| Formula | Symmetry | Case | Functional | Remark | Result |
|---|---|---|---|---|---|
| Ta$_{2}$SiC | P4/mmm, tetragonal | - | DFT (PBEsol) | - | density of states within about 0.4 eV of the Fermi energy 0.462 states/eV per atom |
| TaMoSSe3 | P3m1 | As substituting for Se (site 2 of 3), under +1% of biaxial strain in the (0001) plane, 8.33% As | PBE+D3(BJ) | - | density of states within about 0.4 eV of the Fermi energy 0.393 states/eV per atom |
| vanadium(II) selenide (VSe) | - | thin film exposing the (11$\bar{2}$0) face, approx. thickness 7 Å, S instead of the outermost Se | DFT (PBE) | - | density of states within about 0.4 eV of the Fermi energy 1.025 states/eV per atom; spin polarisation in the vicinity of the Fermi level 47.63 %; maximum site-projected spin moment 1.841 Bohr magnetons |
| IrCo$_{3}$ | P$\bar{6}$m2, hexagonal | neutral missing Co atom (next to 9 Co and 3 Ir), simulation box of 36 atoms | DFT (PBEsol) | - | density of states within about 0.4 eV of the Fermi energy 1.192 states/eV per atom; spin polarisation in the vicinity of the Fermi level -17.00 %; total spin moment per cell 43.38 Bohr magnetons; maximum site-projected spin moment 1.780 Bohr magnetons |
| Tl$_{2}$WCl$_{6}$ | Fm$\bar{3}$m, cubic | neutral interstitial H atom, simulation box of 36 atoms | DFT-LDA | doubtful | density of states within about 0.4 eV of the Fermi energy 0.683 states/eV per atom |
| Ta$_{2}$NbC$_{3}$ | P$\bar{3}$m1, trigonal | neutral missing Nb atom, simulation box of 24 atoms | r2SCAN+SOC | - | density of states within about 0.4 eV of the Fermi energy 0.265 states/eV per atom |
| TaMoC2 | Imm2 | - | MS2 | - | density of states within about 0.4 eV of the Fermi energy 0.521 states/eV per atom |
| Ta$_{2}$NbAl$_{9}$ | C2/m, monoclinic | neutral missing Al atom (site 2 of 4), simulation box of 24 atoms | DFT (PBE) | - | density of states within about 0.4 eV of the Fermi energy 0.367 states/eV per atom |